Calculated properties

crystal; space group; theory; density ρ [g/cm^3]; ΔE vs. competing phases [meV per atom]; cohesive energy [eV per atom]
PbGaB2O5F; Pmn21; DFT (PBE); 5.07; 49; 5.58